{"formula": "Zn2HgAsI3", "sg": "Pm", "xc": "HSE06", "shortest distance from Hg to its first shell of neighbours [Å]": 2.510, "longest distance from Hg to its first shell of neighbours [Å]": 2.510}